Calculated properties

r²SCAN+rVV10 gives the (01-13) surface of CeThO4 (P-3m1) (remark: may be polar) a surface energy of 1.33 J/m².
r2SCAN predicts that the (110) surface of RuAuAl2 (P4/mmm) has a surface energy of 1.35 J/m².
r2SCAN predicts that a LaCaN$_{3}$(100) slab (I4$_{1}$md, #109) has a surface energy of 0.59 J/m².
r²SCAN+rVV10 predicts that the (100) surface of Na3Ca2Th3F18 (I-43m) (remark: perhaps lowered by a distortion) has a surface energy of 0.81 J/m².